Computed values

Within DFT-HSE06, In3GaAsPSb2 in Amm2 is found to have an alloy formation enthalpy from the Amm2 parent compounds In₃GaAs₂Sb₂ and In₃GaP₂Sb₂ of 12.96 meV/atom.